Simulation summary

gaseous BH(CO), name: carbonylhydridoboron | ωB97M-V without VV10//ωB97X-D3(BJ) (remark: not checked against measurements) | mean static electronic polarizability: 4.88 Å³
monoclinic HfO$_{2}$, $\mathrm{Cu_{Hf}}$ center, net spin 2 μB at charge -1 and 1 μB at charge -2, in a metastable form at charge -2 | DD-r2SCAN (remark: the spin is unsure; the host also self-traps holes; from an extrapolated curve; such barriers missed their lab check, and real ones can be far lower) | classical capture barrier from the configuration-coordinate curves (hole capture at charge -2): 0.43 eV
unpassivated silicon (100) in the p(2×2) tilted-dimer structure, C atom (bonded to 3 H and F) of intact adsorbed CH3F, coverage 0.85 per nm² | r2SCAN+rVV10 | shortest bond length C-H: 1.08 Å | longest bond length C-H: 1.09 Å | bond length C-F: 1.46 Å | height above the adsorbate-free surface's top heavy atom: 1.4 Å
monoclinic ZrO$_{2}$, $\mathrm{O_{i}}$–$\mathrm{O_{i}}$ complex, charge +2, C1 symmetry, atom: the defect's O with the longer distance to its nearest O, with 1 O and 3 Zr as neighbours | r2SCAN | on-site force constant (stiffest axis, with all other atoms held): 25.7 eV/Å² | on-site force constant (middle axis, with all other atoms held): 10.2 eV/Å² | on-site force constant (softest axis, with all other atoms held): 3.43 eV/Å²
gas-phase dissociative electron attachment e⁻ + SeCl(OMe) → Se(OMe) + Cl⁻ | B2GP-PLYP-D3(BJ)//ωB97X-D3(BJ) (remark: not checked against measurements) | thermochemical threshold energy at 0 K: -0.94 eV
silicon-rich hydrogenated amorphous silicon nitride (SiN:H) with 13% H (modelled as Si52N56H16), reaction Si-H + H2O → Si-OH + H2 of one molecule with one Si-H bond, at one 1.48 Å bond picked as typical, with the attacked Si bonded to 1 H and 3 N, and the leaving H to 1 Si, in the product | r2SCAN+rVV10 (remark: the glass is a bond-switching model) | distance from the attacked Si to the molecule's O: 1.64 Å
gaseous Mg(OEt), name: ethoxomagnesium | ωB97M-V without VV10//ωB97X-D3(BJ) | dipole moment: 1.87 D
Ge(SiH$_{3}$)(OH)$_{2}$-H (solvent: water), before any attack on the bond shown by the dash | B3LYP-D4/C-PCM | Ge-H distance (bond to the leaving group): 1.540 Å
amorphous InGaZnO4, Ga atom (neighbours O at 1.84, 1.85 and 1.87 Å; H at 1.69 Å; nearest metal Ga at 2.97 Å; 1.69 Å from the defect) at interstitial H (charge -1; as H on metal; nearest metals Ga at 1.7 Å, Zn at 1.7 Å, Ga at 3.0 Å, In at 3.3 Å and Ga at 3.4 Å) | r2SCAN (remark: such values missed their lab check; a learned potential made the glass; the structure isn't a minimum in HSE06; usually not the lowest form at this charge) | quadrupole coupling C_Q of ⁷¹Ga: 11.4 MHz | field-gradient asymmetry η: 0.31
amorphous Si3N4 with 4.3 F and 4.3 NH per nm², etch step (*N)SiF3 + FNO(g) → *N(NO) + SiF4(g) (FNO breaking the last Si-N back bond; once the site has reacted with 2 HF), at the Si that starts bonded to F at 1.57, F at 1.58, F at 1.58 and N at 1.67 Å, whose 1.67 Å bond breaks, 1.16 nm² cell | rev-vdW-DF2//r2SCAN+rVV10 (remark: not checked against measurements; its edge-sharing tetrahedra may be unusually reactive; one patch of a glass that a learned potential made; one site of one small amorphous model; the surface is metastable, as it has a lower form) | reaction energy (from the separated reactants to the separated products): -0.75 eV | reaction energy (from the separated reactants to the adsorbed products, before desorption): -1.11 eV | desorption energy of the gaseous product: 0.37 eV
BPSG with an atomic ratio B:P:Si = 3:2:14 (modeled as Si$_{28}$B$_{6}$P$_{4}$O$_{75}$), one NO molecule, at one cell's lowest site, centred 3.1 Å from the nearest atom of the undisturbed glass, closest contact N to O 2.92 Å | r2SCAN+rVV10 (remark: not checked against measurements; the glass is a bond-switching model; the search can miss sites where the gas takes an electron or reacts) | solution energy (from the free gas, negative if bound): -0.36 eV | zero-point correction to the solution energy: 0.02 eV
hydrogenated amorphous silicon carbonitride (a-SiCN:H, 39 at.% H, Si$_{36}$N$_{22}$C$_{28}$H$_{54}$ cell), reaction Si-CH3 + H2 → Si-H + CH4 of one molecule with one Si-CH3 bond, at one 1.87 Å bond picked as typical, with the attacked Si bonded to 1 H and 3 C, and the leaving C to 3 H and 1 Si at angles of 105°, 113° and 114° to the bond | r2SCAN+rVV10 (remark: the glass is a bond-switching model) | zero-point correction to the energy of the molecule beside the bond before it reacts (relative to the free gas and the empty glass): 0.05 eV | zero-point correction to the reaction energy (from the free gas and the empty glass, with the by-product removed to the gas): 0.17 eV
elementary step CoH(PF$_{3}$)$_{4}$* + * → CoH(PF$_{3}$)$_{3}$* + PF$_{3}$* on Si-terminated CoSi$_{2}$(111) | r2SCAN+rVV10//rev-vdW-DF2 (remark: the same calculation in rev-vdW-DF2 missed its lab check) | activation barrier from the adsorbed reactant: 1.90 eV | energy of the transition state relative to the gas-phase reactant: 1.29 eV
N(CH$_{3}$)$_{3}$ transfer from adsorbed AlH$_{3}$(N(CH$_{3}$)$_{3}$) to the Rh(111) surface (leaving adsorbed AlH$_{3}$) | harmonic transition-state theory on RPBE//rev-vdW-DF2 (remark: it probably has a faster way to split) | log10 of the forward rate constant in s⁻¹ (200 °C): -2.1 | log10 of the forward rate constant in s⁻¹ (300 °C): 0.6 | log10 of the forward rate constant in s⁻¹ (400 °C): 2.5 | log10 of the backward rate constant in s⁻¹ (300 °C, per site at unit coverages): 6.6 | log10 of the reaction probability per collision from the gas (300 °C): 0.0
metal-insulator-metal stack (amorphous HfO$_{2}$, TiN(001) electrodes, O excess of 5.2 atoms/nm²), F on N's site (in the electrode's outer plane; nearest its centre are F at 0.0 Å, Ti at 2.2 Å and Ti at 2.2 Å) in a stack | PBEsol on r2SCAN geometries (remark: atoms' shifts narrowly missed their lab check; one small model of the interface; the stack has a lower, rebuilt form; includes a wider rearrangement of the stack; atoms move off their sites) | initial-state N 1s binding-energy shift caused by the defect (one atom 2.9 Å from the defect's centre, the 3rd highest in value of 3 sorts there): -0.38 eV | initial-state N 1s binding-energy shift caused by the defect (mean over 2 atoms 2.9 Å from the defect's centre, the 2nd highest in value of 3 sorts there): -0.30 eV | initial-state N 1s binding-energy shift caused by the defect (one atom 2.9 Å from the defect's centre, the highest in value of 3 sorts there): 0.10 eV | initial-state N 1s binding-energy shift caused by the defect (one atom 3.0 Å from the defect's centre, the 3rd highest in value of 3 sorts there): -0.42 eV | initial-state N 1s binding-energy shift caused by the defect (one atom 3.0 Å from the defect's centre, the 2nd highest in value of 3 sorts there): 0.01 eV | initial-state N 1s binding-energy shift caused by the defect (mean over 2 atoms 3.0 Å from the defect's centre, the highest in value of 3 sorts there): 0.10 eV
Si DB with Si_2O backbonding near the interface of HfO$_{2}$/SiO$_{2}$/Si(001), 0.5 Å into the Si from interface 4, the lower (001) face of Si against SiO2, total charge 0, reaction: Si• + H2 → Si-H + H | r2SCAN+rVV10 (remark: one path at one site in one model; the released atom ends up bonded, not free; the same calculation in HSE06 missed its lab check) | energy of the initial state relative to the neutral dangling bond alone and H2 in the gas: -0.28 eV | energy of the transition state relative to the neutral dangling bond alone and H2 in the gas: 0.74 eV | reaction energy from separated reactants to separated products: 1.00 eV
O-vacancy defect near the interface of an amorphous Al$_{2}$O$_{3}$ film on amorphous InGaZn$_{4}$O$_{7}$, 0.2 Å into the amorphous Al2O3 from interface 1, total charge +1, reaction: H in the O vacancy → the vacancy + H on a nearby anion | r2SCAN (remark: one path at one site in one model; may include a change elsewhere in the stack; only H's modes are counted; not checked against measurements) | zero-point correction to the forward barrier (with hydrogen): -0.056 eV | zero-point correction to the forward barrier (with deuterium): -0.040 eV | zero-point correction to the reverse barrier (with hydrogen): -0.183 eV | zero-point correction to the reverse barrier (with deuterium): -0.129 eV | zero-point correction to the reaction energy (with hydrogen): 0.127 eV | zero-point correction to the reaction energy (with deuterium): 0.090 eV
the reaction CCHCHCHC(C)CHC* → CCHC(C)CHCHCC* + H* on Ru(0001) | optB88-vdW//rev-vdW-DF2 (remark: the same calculation in rev-vdW-DF2 missed its lab check) | activation barrier from the adsorbed reactant: 1.40 eV
gas-phase protolysis Ru(C2H5)Cp(CO)2 + CH3OH → Ru(CH3O)Cp(CO)2 + C2H6 | ωB97M-V//ωB97X-D3(BJ) (remark: this method missed its lab check on transition metals' reaction enthalpies) | reaction enthalpy at 298 K: 10.5 kJ/mol | Gibbs energy of reaction at 100 °C and 1 bar: 16.3 kJ/mol | Gibbs energy of reaction at 200 °C and 1 bar: 18.0 kJ/mol | Gibbs energy of reaction at 300 °C and 1 bar: 19.8 kJ/mol | Gibbs energy of reaction at 400 °C and 1 bar: 21.7 kJ/mol
non-crystalline silicon oxycarbide containing 9 atom % C but no H (simulation cell Si$_{42}$C$_{10}$O$_{64}$), one CO2 molecule, at one cell's lowest site, centred 2.9 Å from the nearest atom of the undisturbed glass, closest contact C to O 2.88 Å, at rest | r2SCAN+rVV10 (remark: the glass is a bond-switching model; for the intact gas, which may also react with the glass) | Bader charge of the molecule: -0.01 e | longest bond length in the molecule: 1.174 Å | largest displacement of an atom of the glass: 0.20 Å | strain energy of the glass: 0.01 eV
In-Ga-Zn oxide (amorphous, 1:2:1 metal atomic ratio), 36 Ga atoms, defect-free, quenched sample 1 | r2SCAN (remark: such values missed their lab check; a learned potential made the glass) | mean size of the quadrupole coupling C_Q of ⁷¹Ga (over all): 17.1 MHz | mean size of the quadrupole coupling C_Q of ⁷¹Ga (over the 18 bonded to 4 O): 18.9 MHz | mean size of the quadrupole coupling C_Q of ⁷¹Ga (over the 17 bonded to 5 O): 14.9 MHz
NiAl (Pm$\bar{3}$m, no. 221), W_Ni at the (110) APB, with a shift of 1/2[1-11], after sliding sideways from the ideal structure | r2SCAN (remark: not checked against measurements) | segregation energy (on the site nearest the fault plane, negative if bound): -0.238 eV
short-circuited Ru(0001)/Hf$_{0.5}$Zr$_{0.5}$O$_{2}$(111)/Ru(0001) capacitor with a polar Pca2_1 film, 6 cation planes thick, ordered alloy, hcp Ru strained to fit the film, abrupt single-domain model, polarization counted from cubic fluorite, with 1/2 N added for each outermost cation at its top interface, polarized away from the top interface | r2SCAN+rVV10 (remark: not checked against measurements) | shift of the top interface's electron barrier from the stoichiometric interface's: 0.30 eV
gas-phase reaction PEtCl2 → PCl2 + Et | a collision-limit estimate on PBE0-D3(BJ) (remark: not checked against measurements) | log10 of an upper bound on the high-pressure rate constant in s⁻¹ (200 °C): -10.4 | log10 of an upper bound on the high-pressure rate constant in s⁻¹ (300 °C): -5.1 | log10 of an upper bound on the high-pressure rate constant in s⁻¹ (400 °C): -1.4
interstitial O in amorphous In-Ga-Zn-O with an In:Ga:Zn atomic ratio of 4:1:1, at a site where it rests at charge 0 as a peroxide ion, with O bonded to In at 2.15 Å, In at 2.37 Å, and O bonded to In at 2.15 Å, In at 2.28 Å, In at 2.38 Å | HSE06 (remark: a learned potential made the glass; not checked against measurements, and a related check on crystals missed; a single hole may be bound too weakly; one site in one model) | transition level below conduction band (0/-1): -0.07 eV | transition level below conduction band (-1/-2): 0.91 eV | transition level above valence band (0/-1): 2.24 eV | transition level above valence band (-1/-2): 1.27 eV
In-Ga-Zn oxide (amorphous, 2:1:1 metal atomic ratio), Zn atom (bonded to 4 O at 1.90 to 2.16 Å), defect-free, quenched sample 5 | r2SCAN (remark: such values missed their lab check; a learned potential made the glass) | quadrupole coupling C_Q of ⁶⁷Zn: -26.2 MHz | field-gradient asymmetry η: 0.69
cleavage of the Ge-O bond in the Ge model cluster Ge(GeH$_{3}$)$_{3}$-OH by aqueous H$_{3}$PO$_{4}$, 3 further explicit waters, etchant at 1 mol/L, an alternative to the lowest path found, direct path with no adduct | PBE0-D3(BJ)/SMD//B3LYP-D4 (remark: this method missed its lab check; rough, as a constrained structure stands in for a saddle) | Gibbs energy barrier at 25 °C (largest rise from the reactants or any minimum reached first): 61.8 kJ/mol
gas-phase reaction Ti(NMe2)2(OH)2 → Ti(NMe2)(OH)2 + NMe2 | a collision-limit estimate on ωB97M(2)//PBE0-D3(BJ) (remark: not checked against measurements) | log10 of an upper bound on the high-pressure rate constant in s⁻¹ (200 °C): -14.4 | log10 of an upper bound on the high-pressure rate constant in s⁻¹ (300 °C): -8.5 | log10 of an upper bound on the high-pressure rate constant in s⁻¹ (400 °C): -4.3
C2H2 adsorbed on Si-terminated hexagonal MoSi2(10-11) | rev-vdW-DF2 | zero-point energy change on adsorption: 0.12 eV | net Bader charge on the adsorbate: -1.59 e | work function change on adsorption (one adsorbate per 1.07 nm²): -0.27 eV | highest harmonic wavenumber of the adsorbate: 3029 cm-1
gaseous SiH2(iBu), name: dihydrido(isobutyl)silicon | ωB97X-D3(BJ) | Hirshfeld charge on the Si atom: 0.21 e | Hirshfeld charge on each lone H on the central Si: -0.08 e | Hirshfeld charge on the isobutyl ligand: -0.05 e | Hirshfeld spin population on the Si atom: 0.80 | Hirshfeld spin population on each lone H on the central Si: 0.05 | Hirshfeld spin population on the isobutyl ligand: 0.11
Ru$_{54}$Ta$_{36}$N$_{10}$ (amorphous), melt-quenched | PBEsol (remark: a learned potential made the glass) | typical distance from N to the nearest N: 2.86 Å | typical distance from N to the nearest Ta: 2.07 Å | typical distance from N to the nearest Ru: 2.13 Å | typical distance from Ta to the nearest Ta: 2.96 Å | typical distance from Ta to the nearest Ru: 2.55 Å | typical distance from Ru to the nearest Ru: 2.58 Å
one gallium atom incorporated on the niobium sublattice of NbSi$_{2}$ at 3.3 Å below the silicon-terminated (10$\bar{1}$2) face | RPBE on rescaled rev-vdW-DF2 geometries (remark: the same calculation in rev-vdW-DF2 missed its lab check on pure metals) | substitution energy (Ga taken from gaseous GaH3 minus 3/2 H2, Nb returned to solid Nb): 2.21 eV | segregation energy (from the like site 4.1 Å deep, negative if this site is favored): -0.43 eV